DFT results

Crystal, Space group, System, Functional, Remark, Result
alpha-quartz silicon(IV) oxide, -, (P_{Si} + V_{O}) complex, DFT-HSE06, the host may rearrange around P_Si–v_O(+2), binding energy (positive if they attract) (P_Si(+1) + v_O(+1) → P_Si–v_O(+2)) 0.08 eV
VScTe₂O₈, P2₁/c, Zr_{Sc}, r²SCAN+rVV10 with HSE06 band edges, further charges may be stable, emission width at 300 K (hole capture at charge 0) 0.67 eV
InN, F-43m, interstitial In, r²SCAN with HSE06 band edges, further charges may be stable, transition level above valence band (+3/+2) 0.42 eV; transition level below conduction band (+3/+2) 0.05 eV; transition level above valence band (+2/+1) 0.45 eV; transition level below conduction band (+2/+1) 0.02 eV; transition level above valence band (+1/0) 0.46 eV; transition level below conduction band (+1/0) 0.01 eV
Mg₆SeS₅, C2/m, N_{Se}, r²SCAN with HSE06 band edges, further charges may be stable, transition level above valence band (0/-1) 0.60 eV; transition level below conduction band (0/-1) 2.94 eV